According to r2SCAN+rVV10, CmPoCl (#62) has a maximum spin moment within an atomic sphere of 6.80 μB and a min E(other magnetic orders) − min E(altermagnetic orders) of -0.7 meV per magnetic atom.
At the DFT-r2SCAN level, Mo₂BC (molybdenum borocarbide) (#63) shows a C44 of 179 GPa, a C55 of 266 GPa and a C66 of 183 GPa.
At the DFT-r2SCAN level, Hf2Ta4C3As3 (C2/c) shows an electronic density of states at the Fermi level N(EF) of 0.22 per eV per atom.
At the DFT-r2SCAN level, Co7Al3 (C2/m) shows a C11 of 308 GPa, a C12 of 125 GPa, a C13 of 108 GPa, a C22 of 351 GPa, a C23 of 55.1 GPa and a C33 of 365 GPa.
According to DFT-r2SCAN, SrCu₆Sb₂ (#123) has a free-carrier plasma energy without interband screening of 4.90 eV, a lowest principal unscreened plasma frequency of 4.08 eV, a lowest plasmon energy of 13.18 eV, a plasmonic figure of merit −ε′/ε″ at 633 nm of 0.31, a solar absorptance of an opaque sample of 42 % and a visible transmittance T_vis at a film thickness of 10 nm of 39 %.
According to r2SCAN+U, CuAl₂(P₂O₇)₂ (#14) has an average Bader charge of Cu of 1.28 e, an average Bader charge of Al of 2.63 e, an average Bader charge of P of 3.92 e and an average Bader charge of O of -1.59 e.
At the DFT-r2SCAN level, RhCuAl₂ (#67) shows a free-carrier plasma energy without interband screening of 2.17 eV, a lowest principal unscreened plasma frequency of 1.97 eV, a lowest plasmon energy of 18.58 eV, an interband threshold energy Eib of 0.43 eV, a solar absorptance of an opaque sample of 48 % and a visible transmittance T_vis at a film thickness of 10 nm of 17 %.
At the DFT-r2SCAN level, CaMgPdAg (#216) shows an occupation n_4d per Pd atom of 9.7, a centroid of the occupied Pd 4d PDOS (EF = 0) of -2.77 eV, an occupation n_4d per Ag atom of 9.9 and a centroid of the occupied Ag 4d PDOS (EF = 0) of -5.26 eV.
According to DFT-r2SCAN, Ba₂RhC₂ (#164) has an optical absorption per unit volume of a small spherical particle in water between 400 and 700 nm of 16 μm²/μm³ and an optical absorption per unit volume of a small spherical particle in water between 700 and 1350 nm of 7.0 μm²/μm³.
At the r2SCAN+rVV10 level, K₂BeSnCl₆ (#146) shows a volume per atom of 30.8 Å³/atom.
According to DFT-r2SCAN, CaPdIn₂ (#63) has a (ρλ)_max (worst transport axis) of 20.9 ×10⁻¹⁶ Ω m².
At the DFT-r2SCAN level, La₂EuRhPt₂Pb₃ (#38) shows a (ρλ)_max (worst transport axis) of 43.8 ×10⁻¹⁶ Ω m².
At the r2SCAN+rVV10 level, TlMnPaSe₄ (#11) shows a Bader volume averaged over Tl sites of 31.1 Å^3, a Bader volume averaged over Mn sites of 13.2 Å^3, a Bader volume averaged over Pa sites of 20.4 Å^3 and a Bader volume averaged over Se sites of 31.1 Å^3.
According to DFT-r2SCAN, Ag₅BiSe₅ (#12) has an Ag 4d projected DOS at the Fermi level (states/eV per Ag atom) of 0.17, a Bi 6s projected DOS at the Fermi level (states/eV per Bi atom) of 0.076, a Bi 6p projected DOS at the Fermi level (states/eV per Bi atom) of 0.081 and a Se 4p projected DOS at the Fermi level (states/eV per Se atom) of 0.56.
According to r2SCAN shifted to the HSE06 gap, Cs₂NaAu₃F₁₂ (#148) has a RI (long-wavelength limit) of 1.59, an electronic contribution to the dielectric constant of 2.54, an optical constant n at 589 nm of 1.61, a zero-frequency electronic birefringence Δn(0) of 0.085, a birefringence Δn at 589 nm of 0.091 and a Vd of 47.
According to DFT-r2SCAN, BiTiS₂ (#166) has a magnetization M of 0.00 μB per atom.